{"compound": "an adlayer of CHC on Ru(0001)", "system": "1.02 nm² cell", "method": "rev-vdW-DF2", "remark": "at best metastable in rev-vdW-DF2", "mean reaction energy per adsorbate for forming the adlayer from CH4(g) and H2(g), at 9.8 nm⁻² [eV]": 3.16}
{"compound": "layer of adsorbed (CH3)3CN on Si-terminated hexagonal MoSi2(10-11)", "system": "surface cell area 1.78 nm²", "method": "r2SCAN+rVV10//rev-vdW-DF2", "remark": "not checked against measurements; the surface itself rearranges", "mean formation energy per adsorbate at 5.6 per nm², referenced to CH4(g), NH3(g) and H2(g) [eV]": 4.01}
{"compound": "atomic N adlayer on Ir(211)", "system": "surface cell area 1.09 nm²", "method": "optB88-vdW//rev-vdW-DF2", "remark": "the surface itself rearranges; at best metastable in rev-vdW-DF2", "adsorbate formation energy averaged over the layer, 19.2 nm⁻², with the chemical potential set by N2(g) [eV]": 0.93}
{"compound": "atomic B adlayer on Rh(211)", "system": "surface cell area 1.07 nm²", "method": "r2SCAN+rVV10//rev-vdW-DF2", "remark": "the slab's lower magnetic state isn't used", "mean reaction energy per adsorbate for forming the adlayer from BH3(g) and H2(g), at 0.9 nm⁻² [eV]": -2.36}
{"compound": "adlayer of SiH on the Si termination of C54-structured TiSi2(111)", "system": "surface cell area 1.36 nm²", "method": "rev-vdW-DF2", "remark": "not checked against measurements; the surface itself rearranges; lies above a mixture of thinner and denser layers in rev-vdW-DF2", "mean reaction energy per adsorbate for forming the adlayer from SiH4(g) and H2(g), at 2.2 nm⁻² [eV]": -0.34}
{"compound": "an adlayer of MoCp on Mo(110)", "system": "1.75 nm² cell", "method": "optB88-vdW//rev-vdW-DF2", "remark": "not checked against measurements", "adsorbate formation energy averaged over the layer, 0.6 nm⁻², with chemical potentials set by Mo(s), CH4(g) and H2(g) [eV]": 4.89, "adsorbate formation energy averaged over the layer, 1.7 nm⁻², with chemical potentials set by Mo(s), CH4(g) and H2(g) [eV]": 4.32, "adsorbate formation energy averaged over the layer, 2.9 nm⁻², with chemical potentials set by Mo(s), CH4(g) and H2(g) [eV]": 4.50, "adsorbate formation energy averaged over the layer, 3.4 nm⁻², with chemical potentials set by Mo(s), CH4(g) and H2(g) [eV]": 4.54, "adsorbate formation energy averaged over the layer, 4.0 nm⁻², with chemical potentials set by Mo(s), CH4(g) and H2(g) [eV]": 4.61}
{"compound": "an adlayer of CH3O on Si-terminated CoSi2(111)", "system": "1.12 nm² cell", "method": "rev-vdW-DF2", "remark": "not checked against measurements; the surface itself rearranges; may be far too high, as forms that rebuild the surface were set aside", "mean formation energy per adsorbate at 11.7 per nm², referenced to CH4(g), H2O(g) and H2(g) [eV]": 0.69, "mean formation energy per adsorbate at 12.6 per nm², referenced to CH4(g), H2O(g) and H2(g) [eV]": 0.92}
{"compound": "Si-covered NiSi(111) surface with Ni/Si termination (atomic Si adlayer)", "system": "surface cell area 1.16 nm²", "method": "rev-vdW-DF2", "remark": "not checked against measurements; lies above a mixture of thinner and denser layers in rev-vdW-DF2", "mean reaction energy per adsorbate for forming the adlayer from SiH4(g) and H2(g), at 3.5 nm⁻² [eV]": -0.48, "mean reaction energy per adsorbate for forming the adlayer from SiH4(g) and H2(g), at 5.2 nm⁻² [eV]": -0.26, "mean reaction energy per adsorbate for forming the adlayer from SiH4(g) and H2(g), at 7.8 nm⁻² [eV]": -0.18, "mean reaction energy per adsorbate for forming the adlayer from SiH4(g) and H2(g), at 10.4 nm⁻² [eV]": -0.17}